C7H14Ag2N4S2 (P-1) by r2SCAN+rVV10 → elastic constant (C24) -2.1 GPa, elastic constant (C25) -3.8 GPa, elastic constant (C26) 1.7 GPa, elastic constant (C34) -0.6 GPa, elastic constant (C35) -1.0 GPa, elastic constant (C36) 2.6 GPa
La4Co3FeO12 (P-1) by r2SCAN+U → elastic constant (C44) 78.5 GPa, elastic constant (C55) 83.4 GPa, elastic constant (C66) 76.5 GPa, elastic constant (C14) 3.5 GPa, elastic constant (C15) -0.8 GPa, elastic constant (C16) -7.8 GPa
Ba6Ag2In (Immm) by DFT-r2SCAN → elastic constant (C44) 9.6 GPa, elastic constant (C55) 8.1 GPa, elastic constant (C66) 8.8 GPa
CaPt4In (F-43m) by DFT-r2SCAN → elastic constant (C11) 209 GPa, elastic constant (C12) 133 GPa, elastic constant (C44) 63.5 GPa
YFe4Si (Cmmm) by DFT-r2SCAN → elastic constant (C11) 226 GPa, elastic constant (C12) 56.1 GPa, elastic constant (C13) 91.3 GPa, elastic constant (C22) 230 GPa, elastic constant (C23) 75.8 GPa, elastic constant (C33) 260 GPa
BaSr2Ca10 (Fmmm) by DFT-r2SCAN → elastic constant (C11) 25.0 GPa, elastic constant (C12) 8.1 GPa, elastic constant (C13) 8.0 GPa, elastic constant (C22) 23.4 GPa, elastic constant (C23) 12.5 GPa, elastic constant (C33) 23.2 GPa
Ti2Mo5 (R-3m) by DFT-r2SCAN → elastic constant (C11) 307 GPa, elastic constant (C12) 174 GPa, elastic constant (C13) 176 GPa, elastic constant (C33) 315 GPa, elastic constant (C44) 96.8 GPa, elastic constant (C14) -29.2 GPa
Nb6O (C2/m) by DFT-r2SCAN → elastic constant (C44) 62.9 GPa, elastic constant (C55) 87.2 GPa, elastic constant (C66) 55.7 GPa, elastic constant (C15) -14.4 GPa, elastic constant (C25) -7.4 GPa, elastic constant (C35) -1.0 GPa
Ba2BeP2 (Ibam) by r2SCAN+rVV10 → elastic constant (C44) 13.9 GPa, elastic constant (C55) 22.3 GPa, elastic constant (C66) 17.8 GPa
WNi2Si3 (Pmc21) by DFT-r2SCAN → elastic constant (C44) 114 GPa, elastic constant (C55) 156 GPa, elastic constant (C66) 147 GPa
Y4GaSbTe2 (P2/m) by r2SCAN+rVV10 → elastic constant (C11) 107 GPa, elastic constant (C12) 36.9 GPa, elastic constant (C13) 41.4 GPa, elastic constant (C22) 99.9 GPa, elastic constant (C23) 48.3 GPa, elastic constant (C33) 97.6 GPa
C12H9Cl2N5OZn2 (C2/c) by r2SCAN+rVV10 → elastic constant (C46) -0.9 GPa
kesterite-type Ag2ZnGeSe4 by DFT-r2SCAN → elastic constant (C16) -0.3 GPa
Ba3Sb2S7 (C2/c) by r2SCAN+rVV10 → elastic constant (C11) 55.0 GPa, elastic constant (C12) 14.5 GPa, elastic constant (C13) 12.5 GPa, elastic constant (C22) 64.6 GPa, elastic constant (C23) 14.9 GPa, elastic constant (C33) 59.2 GPa
La3Co2Al3 (C2/m) by DFT-r2SCAN → elastic constant (C44) 46.4 GPa, elastic constant (C55) 9.1 GPa, elastic constant (C66) 56.7 GPa, elastic constant (C15) 7.8 GPa, elastic constant (C25) -5.1 GPa, elastic constant (C35) -9.4 GPa
Ca2Au6Ga (P-3m1) by DFT-r2SCAN → elastic constant (C11) 105 GPa, elastic constant (C12) 81.9 GPa, elastic constant (C13) 90.4 GPa, elastic constant (C33) 111 GPa, elastic constant (C44) 18.5 GPa, elastic constant (C14) 8.2 GPa
K4MnMo3O12 (P-1) by r2SCAN+U → elastic constant (C45) 0.4 GPa, elastic constant (C46) -0.8 GPa, elastic constant (C56) 1.1 GPa
double perovskite Sr2LuIrO6 by DFT-r2SCAN → elastic constant (C46) 0.6 GPa
inverse trirutile Mn2TeO6 (P42/mnm) by r2SCAN+U → elastic constant (C11) 207 GPa, elastic constant (C12) 143 GPa, elastic constant (C13) 133 GPa, elastic constant (C33) 404 GPa, elastic constant (C44) 64.1 GPa, elastic constant (C66) 162 GPa
TiNiGa (P63/mmc) by DFT-r2SCAN → elastic constant (C11) 301 GPa, elastic constant (C12) 125 GPa, elastic constant (C13) 92.6 GPa, elastic constant (C33) 205 GPa, elastic constant (C44) 60.3 GPa
Cs4Co3F10 (P-1) by r2SCAN+U → elastic constant (C11) 62.9 GPa, elastic constant (C12) 26.2 GPa, elastic constant (C13) 25.2 GPa, elastic constant (C22) 59.9 GPa, elastic constant (C23) 27.1 GPa, elastic constant (C33) 60.0 GPa
C6H10NNaO9S (P-1) by r2SCAN+rVV10 → elastic constant (C44) 8.1 GPa, elastic constant (C55) 9.8 GPa, elastic constant (C66) 13.7 GPa, elastic constant (C14) 1.1 GPa, elastic constant (C15) -3.4 GPa, elastic constant (C16) -3.6 GPa
Ni6Zn2C (Fm-3m) by DFT-r2SCAN → elastic constant (C11) 282 GPa, elastic constant (C12) 169 GPa, elastic constant (C44) 108 GPa
ScMg2Pd2 (C2/m) by DFT-r2SCAN → elastic constant (C11) 141 GPa, elastic constant (C12) 93.0 GPa, elastic constant (C13) 45.4 GPa, elastic constant (C22) 126 GPa, elastic constant (C23) 53.7 GPa, elastic constant (C33) 162 GPa
Hf4BiSbP2 (P-6m2) by DFT-r2SCAN → elastic constant (C11) 189 GPa, elastic constant (C12) 79.2 GPa, elastic constant (C13) 94.5 GPa, elastic constant (C33) 211 GPa, elastic constant (C44) 112 GPa
Sr7Au5 (C2/m) by DFT-r2SCAN → elastic constant (C44) 9.7 GPa, elastic constant (C55) 12.0 GPa, elastic constant (C66) 18.3 GPa, elastic constant (C15) -2.3 GPa, elastic constant (C25) -0.1 GPa, elastic constant (C35) 1.1 GPa
Zr2TaTe6 (C2/m) by r2SCAN+rVV10 → elastic constant (C44) 24.7 GPa, elastic constant (C55) 18.6 GPa, elastic constant (C66) 22.9 GPa, elastic constant (C15) 2.1 GPa, elastic constant (C25) 6.0 GPa, elastic constant (C35) 13.0 GPa
CuMg(SeO4)2 (P21/c) by DFT-r2SCAN → elastic constant (C46) 2.1 GPa
Y(HSO4)3·H2O (P-1) by DFT-r2SCAN → elastic constant (C24) -9.7 GPa, elastic constant (C25) 3.0 GPa, elastic constant (C26) -8.9 GPa, elastic constant (C34) -9.4 GPa, elastic constant (C35) 3.4 GPa, elastic constant (C36) -6.0 GPa
Ca2Pt2GaGe3 (Cm) by DFT-r2SCAN → elastic constant (C11) 87.0 GPa, elastic constant (C12) 62.7 GPa, elastic constant (C13) 17.8 GPa, elastic constant (C22) 172 GPa, elastic constant (C23) 103 GPa, elastic constant (C33) 118 GPa
Cs2K2B10O17 (C2/c) by DFT-r2SCAN → elastic constant (C46) -7.2 GPa
Rb5Fe3O6 (I-42d) by r2SCAN+U → elastic constant (C11) 61.7 GPa, elastic constant (C12) 46.7 GPa, elastic constant (C13) 32.4 GPa, elastic constant (C33) 48.3 GPa, elastic constant (C44) 12.1 GPa, elastic constant (C66) 30.5 GPa